| formula | system | theory | remark | activation barrier (from the adsorbed state) [eV] | transition-state energy (relative to the separated reactants) [eV] |
|---|---|---|---|---|---|
| amorphous SiO2 surface with an OH density of 4.1 nm⁻² | reaction O-H* + SiH2(NEt2)2 → O-SiH2(NEt2)* + HNEt2 (SiH2(NEt2)2 = bis(diethylamino)silane), supercell area of 1.45 nm² | HSE06-D3(BJ)//r2SCAN+rVV10 | r2SCAN+rVV10 missed its lab check on barriers; one patch of a glass that a learned potential made; the reference surface relaxed to a lower form; the slab has a lower form | 0.34 | -0.91 |